r²SCAN+rVV10//rev-vdW-DF2 predicts that surface decomposition of CH3CH* to CH3C* + H* on the Si termination of NbSi2(10-12) (remark: the same calculation in rev-vdW-DF2 missed its lab check) has a barrier height from the adsorbed reactant to the transition state of 0.57 eV.
RPBE//rev-vdW-DF2 gives the elementary step Al(CH3CH(CH2)CH3)2Br* → Al(CH3CH(CH2)CH3)Br* + CH3CH(CH2)CH3* on the Al termination of γ-TiAl(110) a barrier height from the adsorbed reactant to the transition state of 0.04 eV and a transition-state level on the energy profile, with the gas-phase reactant as zero of -0.07 eV.
r²SCAN+rVV10//rev-vdW-DF2 predicts that the dissociation of adsorbed AlH(CH3)2 into adsorbed AlH(CH3) and CH3 on Al-terminated θ-CuAl2(001) with 6.8 preadsorbed CH3 per nm² (1.46 nm² cell) (remark: the same calculation in rev-vdW-DF2 missed its lab check on clean surfaces' barriers; the surface itself rearranges; the layer rearranges into a higher form than its reference, and a lower one may exist; the saddle has no imaginary mode on a rigid slab) has a barrier height from the adsorbed reactant to the transition state of 0.43 eV and a reverse activation energy relative to the separately adsorbed products of 0.19 eV.
RPBE//rev-vdW-DF2 predicts that decomposition of surface-bound Co(CH3CH(CH2)NC(CH3)NCH(CH3)CH3) to adsorbed Co and adsorbed CH3CH(CH2)NC(CH3)NCH(CH3)CH3 on cobalt (0001) has a barrier height from the adsorbed reactant to the transition state of 1.48 eV.
r²SCAN+rVV10//rev-vdW-DF2 predicts that the reaction Ti(N(CH3)2)2(Cp)* → Ti(N(CH3)2)(Cp)* + N(CH3)2* on Al-terminated Al3Ti(110) (remark: the same calculation in rev-vdW-DF2 missed its lab check; may include the slab's own magnetism) has a barrier height from the adsorbed reactant to the transition state of 0.53 eV.
rev-vdW-DF2 predicts that the reaction CN* → C* + N* on Ru/Si-terminated CsCl-type RuSi(110) (remark: this method missed its lab check) has a barrier height from the adsorbed reactant to the transition state of 2.17 eV.
rev-vdW-DF2 predicts that the reaction TiCp(NH)Cl* → TiCpNCl* + H* on N/Ti-terminated TiN(100) (remark: this method missed its lab check) has a barrier height from the adsorbed reactant to the transition state of 1.48 eV.
rev-vdW-DF2 gives surface decomposition of TaCl3* to TaCl2* + Cl* on the Si termination of TaSi2(10-12) (remark: this method missed its lab check; the surface itself rearranges; the saddle is mainly another motion than the bond's breaking) a barrier height from the adsorbed reactant to the transition state of 0.43 eV.
r²SCAN+rVV10//rev-vdW-DF2 gives Al–F bond cleavage in adsorbed Al(CH3CH(CH2)CH3)F to give adsorbed Al(CH3CH(CH2)CH3) and F on Al/Ir-terminated IrAl(110) (remark: the same calculation in rev-vdW-DF2 missed its lab check) a barrier height from the adsorbed reactant to the transition state of 1.01 eV.
RPBE//rev-vdW-DF2 gives the reaction CN* → C* + N* on Si-terminated tetragonal WSi2(112) (remark: a much lower path may exist) a barrier height from the adsorbed reactant to the transition state of 2.65 eV.
rev-vdW-DF2 predicts that the surface reaction Rh(CH3CH(CH2)CH3)Cl2(ads) → RhCl2(ads) + CH3CH(CH2)CH3(ads) on RhAl(110) with mixed Al/Rh termination (remark: this method missed its lab check) has a barrier height from the adsorbed reactant to the transition state of 0.80 eV.
RPBE//rev-vdW-DF2 predicts that the reaction CH3C(C)OH* → CH2C(C)OH* + H* on Ir(211) has a barrier height from the adsorbed reactant to the transition state of 0.95 eV.
r²SCAN+rVV10//rev-vdW-DF2 gives the reaction Ni(EtCp)2* → Ni(EtCp)* + (EtCp)* on Al/Ni-terminated NiAl(110) (remark: the same calculation in rev-vdW-DF2 missed its lab check; the saddle is mainly another motion than the bond's breaking) a barrier height from the adsorbed reactant to the transition state of 0.88 eV and a transition-state level on the energy profile, with the gas-phase reactant as zero of -0.15 eV.
rev-vdW-DF2 gives the elementary step *SiH2F2 → *SiHF2 + *H on the Ni/Si-terminated (010) facet of NiSi in the cell setting with b < a < c (remark: this method missed its lab check) a barrier height from the adsorbed reactant to the transition state of 0.15 eV and a transition-state level on the energy profile, with the gas-phase reactant as zero of -0.67 eV.
rev-vdW-DF2 predicts that the reaction HCOO* → CO2* + H* on Mo(110) (remark: this method missed its lab check) has a barrier height from the adsorbed reactant to the transition state of 0.64 eV.
r²SCAN+rVV10//rev-vdW-DF2 predicts that the TiSi(210) surface reaction CH3NH2* → CH2NH2* + H* (Si-terminated slab, cell edges b < c < a) (remark: the same calculation in rev-vdW-DF2 missed its lab check) has a barrier height from the adsorbed reactant to the transition state of 1.33 eV and a transition-state level on the energy profile, with the gas-phase reactant as zero of -0.14 eV.
RPBE//rev-vdW-DF2 predicts that the reaction Ta(CH3O)N* → TaN* + CH3O* on N-terminated ε-TaN(10-11) has a barrier height from the adsorbed reactant to the transition state of 1.40 eV.
rev-vdW-DF2 gives the elementary step SiHF3* → SiHF2* + F* on Si-terminated MoSi2(10-11) (hexagonal phase) (remark: this method missed its lab check) a barrier height from the adsorbed reactant to the transition state of 0.96 eV and a transition-state level on the energy profile, with the gas-phase reactant as zero of 0.72 eV.
r²SCAN+rVV10//rev-vdW-DF2 predicts that the transformation of surface-bound MoO(NH)Cl4 into surface-bound MoO(HCl)NCl3 on the Mo/N-terminated (001) facet of β-phase Mo2N (remark: the same calculation in rev-vdW-DF2 missed its lab check; the barrier may be too low, as DFT didn't follow the whole path) has a barrier height from the adsorbed reactant to the transition state of 1.51 eV.
RPBE//rev-vdW-DF2 gives the reaction N2H4* → NH2NH* + H* on Ru(0001) precovered with 1.3 PhEt per nm² (1.59 nm² cell, PhEt: ethylbenzene) a barrier height from the adsorbed reactant to the transition state of 1.07 eV and a reverse activation energy relative to the separately adsorbed products of 1.73 eV.
r²SCAN+rVV10//rev-vdW-DF2 gives the reaction CH3N(CH2)CHCHN(CH2)CH3* → CH3N(CH2)CHCHN(CH2)CH2* + H* on Ni-terminated δ-Ni2Si(100) (axes b < a < c) (remark: the same calculation in rev-vdW-DF2 missed its lab check) a barrier height from the adsorbed reactant to the transition state of 1.17 eV.
RPBE//rev-vdW-DF2 gives the reaction ScCp2Cl* → ScCpCl* + (Cp)* on Al/Sc-terminated Al3Sc(111) (remark: DFT didn't follow the whole path) a barrier height from the adsorbed reactant to the transition state of 0.65 eV and a transition-state level on the energy profile, with the gas-phase reactant as zero of 0.49 eV.
rev-vdW-DF2 predicts that Co(CH3N(CH2)CH2CH2N(CH3)CH3)* → Co* + CH3N(CH2)CH2CH2N(CH3)CH3* on CoAl(110) (mixed Al/Co termination) (remark: this method missed its lab check; the program warned about an electronic state; DFT didn't follow the whole path; the saddle is mainly another motion than the bond's breaking) has a barrier height from the adsorbed reactant to the transition state of 1.47 eV.
optB88-vdW//rev-vdW-DF2 predicts that the reaction Rh(cyclo[CH2CH2CHCHCH2CHCHCH])(Cp)* → Rh(Cp)* + cyclo[CH2CH2CHCHCH2CHCHCH]* on Rh(111) (remark: the same calculation in rev-vdW-DF2 missed its lab check; a bond is so stretched that an adsorbate may be little more than its pieces; close to its periodic image, so may depend on the cell's size; DFT didn't follow the whole path; the saddle is mainly another motion than the bond's breaking) has a barrier height from the adsorbed reactant to the transition state of 0.93 eV.
rev-vdW-DF2 predicts that the reaction Zn(C2H5)(acac)* → Zn(acac)* + C2H5* on Cu(111) (acac: acetylacetonate) (remark: this method missed its lab check) has a barrier height from the adsorbed reactant to the transition state of 0.29 eV and a transition-state level on the energy profile, with the gas-phase reactant as zero of -0.90 eV.
rev-vdW-DF2 gives the decomposition of adsorbed cyclic CH(SiH)CHCHCHCH to adsorbed cyclopentadienyl and adsorbed SiH on the silicon-terminated (011) surface of IrSi (axes ordered b < a < c) (remark: this method missed its lab check; the saddle has no imaginary mode on a rigid slab) a barrier height from the adsorbed reactant to the transition state of 0.48 eV.
rev-vdW-DF2 predicts that CH3C(CH2)CH2(a) → CH3C(CH)CH2(a) + H(a) on the W(110) facet (remark: this method missed its lab check) has a barrier height from the adsorbed reactant to the transition state of 0.41 eV.
rev-vdW-DF2 predicts that CH2C(ads) → CH2(ads) + C(ads) on Si-terminated Mo5Si3(110) (remark: this method missed its lab check; the barrier may be too low, as DFT didn't follow the whole path) has a barrier height from the adsorbed reactant to the transition state of 1.65 eV.
r²SCAN+rVV10//rev-vdW-DF2 gives CH3CH2CHC* → CH3CHCHC* + H* on the Si-terminated C54-TiSi2(111) surface (remark: the same calculation in rev-vdW-DF2 missed its lab check) a barrier height from the adsorbed reactant to the transition state of 1.08 eV.
RPBE//rev-vdW-DF2 predicts that the reaction Al(N(CH3)2)(Me-amd)* → Al(N(CH3)2)* + Me-amd* on Al-terminated RuAl(100) (Me-amd: N,N'-dimethylacetamidinate) has a barrier height from the adsorbed reactant to the transition state of 0.31 eV.
optB88-vdW//rev-vdW-DF2 predicts that surface decomposition of CH3CH2CHC* to CH3CHCHC* + H* on the Si termination of Mo3Si(110) (remark: the same calculation in rev-vdW-DF2 missed its lab check) has a barrier height from the adsorbed reactant to the transition state of 1.12 eV.
r²SCAN+rVV10//rev-vdW-DF2 predicts that the reaction N(CH3)2* → CH3NCH2* + H* on Al-terminated Al3Ta(110) (remark: the same calculation in rev-vdW-DF2 missed its lab check) has a barrier height from the adsorbed reactant to the transition state of 1.51 eV.